orthorhombic perovskite CoF3Na by HSE06 (remark: not the ground state) → magnetic moment 0.6 μB per atom
PTeU(100) [I4/mmm], film thickness 4.0 Å by r2SCAN → magnetic moment 0.8 μB per atom
Cu2Ge2Np(100) [I4/mmm], film thickness 6.0 Å by LDA → magnetic moment 0.9 μB per atom
FeGa6Y2 [Fm-3m] by HSE06 → magnetic moment 0.3 μB per atom
RhNi3 [I4/mmm], (100) surface, 3.5 Å film by HSE06 (remark: doubtful: the cells may be in different spin or electronic states, so their differences needn't come from the stated change) → magnetic moment 1.0 μB per atom
O6Si2V [C2/c] by r2SCAN+rVV10 → magnetic moment 0.1 μB per atom
ThCr2Si2-type Fe2HoSi2(100), film thickness 3.9 Å by r2SCAN (remark: doubtful: the cell isn't fully relaxed) → magnetic moment 1.7 μB per atom
AlCoCu6(11-20) [R-3m], film thickness 6.0 Å by PBEsol → magnetic moment 0.2 μB per atom
VCrFe2 [F-43m], (110) surface, 8.0 Å film by SOGGA → magnetic moment 0.8 μB per atom
Ca2Fe2O4BrCl [Cm] by HSE06 → magnetic moment 1.0 μB per atom
Ba2F6Ni [P-3m1] by DD-PBE0 → magnetic moment 0.2 μB per atom
Ir6Ti5V(001) [Immm], film thickness 12.1 Å by PBEsol → magnetic moment 0.1 μB per atom
Al4CrRu5(101) [P4/mmm], film thickness 11.6 Å by AM05 → magnetic moment 0.1 μB per atom
MnO6PbTe(11-20) [P312], film thickness 10.2 Å by r2SCAN (remark: not the ground state) → magnetic moment 0.3 μB per atom
CoCu8(001) [I4/mmm], film thickness 3.6 Å by PBEsol → magnetic moment 0.2 μB per atom
MnO4Pd [C2/m], 2D sheet, 1-layer-thick film by r2SCAN (remark: not the ground state) → magnetic moment 0.5 μB per atom
CoNiPt2(11-20) [R-3m], film thickness 6.7 Å by HSE06 → magnetic moment 1.0 μB per atom
CuMnSrTe3 [P2_1/m] by optPBE-vdW → magnetic moment 0.7 μB per atom
NpPt(010) [Cmcm], film thickness 10.3 Å by r2SCAN (remark: doubtful: the cells may be in different spin or electronic states, so their differences needn't come from the stated change) → magnetic moment 2.1 μB per atom
CoF6Sn(10-10) [R-3], film thickness 7.6 Å by HSE12 → magnetic moment 0.4 μB per atom
AuCu3-type Sn3U(111), film thickness 5.2 Å by PBEsol (remark: not the ground state; doubtful) → magnetic moment 0.7 μB per atom
Cl2Co2O4Sr3(101) [I4/mmm], film thickness 7.6 Å by PBEsol → magnetic moment 0.4 μB per atom
NiSnO3 (nickel stannate) [R-3], (10-11) slab, film thickness 8.6 Å by SOGGA → magnetic moment 0.4 μB per atom
Cr2Ti, (10-10) thin film, t ≈ 8 Å, outermost Cr atoms replaced with Fe by optPBE-vdW → magnetic moment 0.1 μB per atom